According to r²SCAN, MgGaAlO4 (P4122, #91) has a cv at 298 K of 0.647 J/(g K).
According to r²SCAN, K2S2O5 (P21/m) has a cv at 298 K of 0.750 J/(g K).
At the r2SCAN+rVV10 level, ZrSeS (P21/m, #11) shows a cv at 298 K of 0.343 J/(g K).
According to r²SCAN, MgGeP2 (P-4m2, #115) has a cv at 298 K of 0.545 J/(g K).